tetragonal Br1 F1 Sn1 [P4/nmm] | G0W0 with spin-orbit coupling | theoretical bandgap 3.43 eV
BaSbO2Cl [Cmcm] | DD-r²SCANH with spin-orbit coupling | theoretical bandgap 5.05 eV
orthorhombic strontium fluoride (Sr2F5) [Ibam], (121) surface | DFT (r2SCAN) | γ_surf 0.52 J m⁻²
monoclinic Na2 O1 S2 Ti1 [P2_1/c] | DFT (r2SCAN) | D_calc 2.36 g/cm3 | formation energy with respect to competing phases -13 meV/atom | cohesive energy (E_coh) 4.54 eV atom⁻¹